Relaxed structures from a DFT study of W substituting for Co at the Σ5 (310)[001] symmetric tilt grain boundary in fluorite CoSi2

They can include metastable forms and reference structures, such as a clean host or a free molecule. Learned potentials proposed many of the starting structures, and made any amorphous part.

A slab (Co57Si116W, net moment 0.9 μB), relaxed in r2SCAN with the first 30 atoms held:
174
Lattice="10.6311 0 0 0 8.4046 0 0 0 37.41" pbc="T T F"
Co 8.067 4.074 16.045
Si 1.344 8.139 16.164
Si 9.346 8.125 16.172
Si 1.404 2.187 16.713
Si 9.239 2.201 16.705
Co 5.44 6.574 16.734
Si 6.723 2.365 16.77
Si 3.931 2.54 16.78
Co 0.066 6.302 16.896
Co 10.599 3.744 17.556
Si 6.369 4.648 17.812
Co 4.032 4.795 17.834
Si 8.862 5.316 17.937
Co 2.718 0.79 18.036
Si 1.79 5.16 17.973
Si 3.649 7.077 18.015
Si 7.239 7.159 17.986
Co 8.003 0.861 18.071
Si 0.05 6.97 18.975
Si 9.291 2.719 19.149
Si 6.713 2.516 19.182
Si 1.285 2.681 19.154
Si 3.923 2.696 19.159
Co 5.461 6.512 19.225
Co 7.825 4.416 19.842
Si 6.624 0.042 19.986
Si 4.031 0.055 19.976
Si 9.226 0.244 19.969
Si 1.411 0.268 19.961
Co 2.617 4.339 19.97
Si 10.628 1.548 6.445
Si 1.153 5.717 6.829
Si 9.317 5.837 6.824
Si 3.978 5.591 6.866
Si 3.716 7.96 7.38
Co 2.509 4.125 7.531
Si 6.992 7.833 7.541
Co 8.017 4.19 7.596
Si 1.329 8.258 7.592
Si 9.315 8.269 7.591
Si 3.804 2.539 8.32
Si 6.801 2.528 8.308
Si 1.273 2.379 8.425
Si 9.304 2.453 8.407
Co 5.374 6.448 8.366
Co 0.002 6.679 8.51
W 5.309 0.723 8.802
Co 2.637 0.67 9.269
Co 8.009 0.701 9.279
Si 1.296 4.934 9.272
Si 3.949 4.853 9.255
Si 6.673 4.865 9.288
Si 9.31 4.959 9.271
Si 3.957 7.314 10.045
Co 5.302 3.188 10.093
Co 10.618 3.246 10.094
Si 6.73 7.341 10.086
Si 1.322 7.447 10.158
Si 9.318 7.455 10.18
Si 1.313 1.55 10.927
Si 9.323 1.553 10.947
Co 2.67 5.741 10.945
Si 3.912 1.588 10.951
Si 6.719 1.606 10.957
Co 7.976 5.734 10.985
Co 5.32 8.299 11.633
Si 1.33 4.061 11.776
Si 3.995 4.067 11.78
Si 6.619 4.069 11.775
Si 9.299 4.052 11.779
Co 0.018 8.285 11.838
Co 2.653 2.384 12.624
Co 7.975 2.4 12.642
Si 1.353 6.589 12.65
Si 3.998 6.613 12.642
Si 6.641 6.615 12.648
Si 9.308 6.601 12.65
Si 4.021 0.718 13.446
Si 6.616 0.723 13.441
Co 10.621 4.896 13.441
Si 1.369 0.689 13.476
Si 9.291 0.714 13.458
Co 5.304 4.915 13.485
Si 1.275 3.174 14.265
Si 9.329 3.195 14.295
Si 3.93 3.264 14.293
Si 6.679 3.267 14.307
Co 7.985 7.487 14.342
Co 2.7 7.463 14.364
Si 6.71 5.717 15.084
Si 1.34 5.773 15.064
Si 9.308 5.755 15.113
Co 10.628 1.395 15.168
Co 5.31 1.633 15.204
Si 3.966 5.668 15.241
Co 2.465 4.048 15.963
Si 4.026 8.337 15.987
Si 6.645 8.334 15.95
Co 5.304 1.788 20.724
Co 10.595 1.866 20.808
Si 1.343 6.004 20.832
Si 9.252 6.01 20.798
Si 3.96 5.982 20.881
Si 6.672 6.018 21.014
Si 9.229 3.545 21.624
Co 2.646 7.728 21.644
Si 1.321 3.53 21.663
Si 3.979 3.489 21.665
Si 6.601 3.498 21.659
Co 7.99 7.737 21.681
Si 1.309 1.005 22.491
Si 3.985 0.998 22.503
Si 6.614 0.993 22.51
Si 9.291 1.024 22.508
Co 10.588 5.203 22.468
Co 5.29 5.163 22.565
Co 2.651 2.677 23.328
Co 7.937 2.69 23.323
Si 1.319 6.87 23.339
Si 3.961 6.874 23.354
Si 6.623 6.886 23.379
Si 9.28 6.878 23.368
Co 5.294 0.155 24.201
Co 10.617 0.16 24.16
Si 3.959 4.335 24.221
Si 6.621 4.341 24.232
Si 1.303 4.363 24.171
Si 9.282 4.357 24.18
Si 1.31 1.843 24.99
Si 9.273 1.843 25.011
Si 3.982 1.857 25.027
Si 6.615 1.854 25.036
Co 7.934 6.032 25.048
Co 2.648 6.025 25.055
Si 1.358 7.763 25.808
Si 9.239 7.757 25.817
Co 5.295 3.548 25.937
Co 10.623 3.508 25.879
Si 3.974 7.72 25.892
Si 6.587 7.699 25.916
Co 2.644 1.032 26.69
Co 7.925 0.999 26.708
Si 1.308 5.205 26.723
Si 9.295 5.204 26.677
Si 3.903 5.183 26.776
Si 6.67 5.194 26.771
Co 10.626 6.972 27.404
Si 9.303 2.639 27.535
Si 1.286 2.66 27.563
Si 3.955 2.695 27.564
Si 6.65 2.716 27.612
Co 5.243 6.834 27.668
Si 1.266 0.211 28.345
Si 6.637 0.119 28.397
Si 3.933 0.202 28.386
Si 9.239 0.173 28.419
Co 8.12 4.363 28.449
Co 2.524 4.35 28.566
Si 9.393 6.152 29.03
Si 1.229 6.142 29.168
Co 5.305 1.802 29.271
Co 10.579 1.846 29.3
Si 6.543 5.895 29.252
Si 3.79 6.162 29.254
Si 4.199 3.629 29.945
Co 10.581 4.327 30.05
Co 2.517 7.827 30.049
Si 8.759 2.902 30.14
Co 7.923 7.54 30.075
Si 1.772 2.872 30.151
Co 6.561 3.64 30.225
Si 6.991 1.158 30.644
Si 3.636 1.241 30.692
Si 8.255 5.232 30.916

A slab (Co57Si116W, net moment 2 μB), relaxed in r2SCAN with the first 30 atoms held:
174
Lattice="10.6311 0 0 0 8.4046 0 0 0 37.41" pbc="T T F"
Co 8.067 4.074 16.045
Si 1.344 8.139 16.164
Si 9.346 8.125 16.172
Si 1.404 2.187 16.713
Si 9.239 2.201 16.705
Co 5.44 6.574 16.734
Si 6.723 2.365 16.77
Si 3.931 2.54 16.78
Co 0.066 6.302 16.896
Co 10.599 3.744 17.556
Si 6.369 4.648 17.812
Co 4.032 4.795 17.834
Si 8.862 5.316 17.937
Co 2.718 0.79 18.036
Si 1.79 5.16 17.973
Si 3.649 7.077 18.015
Si 7.239 7.159 17.986
Co 8.003 0.861 18.071
Si 0.05 6.97 18.975
Si 9.291 2.719 19.149
Si 6.713 2.516 19.182
Si 1.285 2.681 19.154
Si 3.923 2.696 19.159
Co 5.461 6.512 19.225
Co 7.825 4.416 19.842
Si 6.624 0.042 19.986
Si 4.031 0.055 19.976
Si 9.226 0.244 19.969
Si 1.411 0.268 19.961
Co 2.617 4.339 19.97
Si 9.72 6.037 6.243
Si 10.589 1.562 6.497
Si 1.49 5.942 6.664
Co 5.327 1.525 6.816
Si 4.021 5.626 6.9
W 10.553 3.998 7.383
Si 9.199 8.214 7.505
Si 1.394 8.267 7.544
Co 2.572 4.112 7.596
Si 4.013 8.295 7.609
Si 6.672 8.289 7.631
Co 5.337 6.592 8.343
Si 3.98 2.44 8.396
Si 6.607 2.379 8.447
Co 10.625 6.634 8.39
Si 1.435 2.332 8.477
Si 9.168 2.332 8.474
Si 6.596 4.919 9.231
Co 2.665 0.675 9.261
Co 7.98 0.727 9.315
Si 3.974 4.9 9.274
Si 1.36 4.998 9.323
Si 9.266 4.989 9.27
Co -0.001 3.26 10.024
Co 5.309 3.237 10.108
Si 1.317 7.44 10.099
Si 4.029 7.423 10.088
Si 6.629 7.444 10.088
Si 9.315 7.453 10.104
Si 3.989 1.542 10.935
Si 1.318 1.557 10.938
Co 7.947 5.743 10.895
Co 2.685 5.771 10.949
Si 6.625 1.555 10.97
Si 9.337 1.566 10.968
Si 9.3 4.062 11.744
Si 1.326 4.069 11.755
Si 3.99 4.072 11.8
Si 6.629 4.082 11.787
Co 0.015 8.275 11.781
Co 5.317 8.264 11.79
Co 2.652 2.381 12.6
Co 7.975 2.4 12.622
Si 1.349 6.599 12.642
Si 6.658 6.594 12.64
Si 9.292 6.594 12.601
Si 3.984 6.598 12.677
Si 9.3 0.707 13.433
Co 10.609 4.893 13.41
Si 1.357 0.682 13.455
Si 4.005 0.725 13.482
Si 6.63 0.729 13.473
Co 5.311 4.902 13.505
Si 1.276 3.175 14.255
Si 9.325 3.194 14.285
Si 3.924 3.252 14.291
Si 6.684 3.255 14.305
Co 8.013 7.473 14.334
Co 2.672 7.457 14.381
Si 1.317 5.755 15.05
Si 6.721 5.72 15.083
Si 9.322 5.743 15.106
Co 10.624 1.395 15.155
Co 5.31 1.635 15.223
Si 3.958 5.671 15.24
Si 6.651 8.325 15.941
Co 2.462 4.047 15.962
Si 4.025 8.33 15.982
Co 5.305 1.787 20.725
Co 10.596 1.866 20.807
Si 1.344 6.004 20.831
Si 9.252 6.011 20.798
Si 3.96 5.982 20.881
Si 6.673 6.019 21.014
Si 9.229 3.546 21.624
Co 2.646 7.728 21.644
Si 1.321 3.53 21.664
Si 3.979 3.489 21.664
Si 6.601 3.497 21.659
Co 7.99 7.738 21.681
Si 1.31 1.005 22.491
Si 3.985 0.997 22.503
Si 6.614 0.993 22.511
Si 9.291 1.024 22.508
Co 10.588 5.203 22.468
Co 5.291 5.163 22.565
Co 2.651 2.677 23.328
Co 7.938 2.69 23.322
Si 1.319 6.87 23.339
Si 3.961 6.874 23.354
Si 6.624 6.886 23.379
Si 9.281 6.878 23.367
Co 5.294 0.155 24.202
Co 10.617 0.16 24.159
Si 3.96 4.335 24.22
Si 6.622 4.341 24.232
Si 1.304 4.363 24.171
Si 9.282 4.357 24.179
Si 1.31 1.843 24.989
Si 9.273 1.843 25.01
Si 3.982 1.857 25.027
Si 6.615 1.855 25.036
Co 7.934 6.032 25.048
Co 2.648 6.025 25.054
Si 1.358 7.763 25.808
Si 9.239 7.757 25.817
Co 5.295 3.548 25.936
Co 10.623 3.508 25.879
Si 3.974 7.72 25.892
Si 6.587 7.699 25.916
Co 2.644 1.032 26.689
Co 7.926 0.999 26.708
Si 1.308 5.205 26.722
Si 9.296 5.205 26.677
Si 3.903 5.183 26.776
Si 6.671 5.194 26.771
Co 10.626 6.972 27.405
Si 9.304 2.639 27.535
Si 1.286 2.66 27.563
Si 3.955 2.695 27.564
Si 6.651 2.716 27.611
Co 5.243 6.834 27.667
Si 1.266 0.211 28.345
Si 6.637 0.119 28.397
Si 3.933 0.202 28.386
Si 9.239 0.173 28.419
Co 8.121 4.363 28.448
Co 2.523 4.35 28.566
Si 9.394 6.152 29.03
Si 1.23 6.143 29.167
Co 5.305 1.802 29.27
Co 10.579 1.846 29.299
Si 6.543 5.894 29.251
Si 3.791 6.162 29.255
Si 4.199 3.628 29.944
Co 10.582 4.326 30.048
Si 8.759 2.903 30.14
Co 7.923 7.54 30.076
Co 2.517 7.827 30.05
Si 1.773 2.871 30.152
Co 6.561 3.64 30.224
Si 6.991 1.158 30.644
Si 3.638 1.241 30.692
Si 8.254 5.232 30.915
